Computed values

RPBE//r2SCAN+rVV10 gives the reaction Ca* + F* + SiCl4(g) → CaCl* + SiFCl3(g) at a top Ca atom (originally bonded to 7 F) on CaF₂ (111) (1.52 nm² surface cell) (remark: not checked against measurements) a ΔE of ligand uptake of -0.45 eV.

ωB97M-V//r2SCAN+rVV10 predicts that the reaction Al(py)* + pyridine(g) → Al(py)2* (py = pyridine) at a top Al atom (originally bonded to 3 F and 3 O) on fluorinated α-Al2O3(0001), with 10.2 F per nm² (in a rebuilt form of the surface, 1.37 nm² cell) (remark: not checked against measurements; a state may be metastable; the starting site has a lower form; the surface has many rebuilt forms, and lower ones may exist) has a ΔE of ligand uptake of -0.89 eV.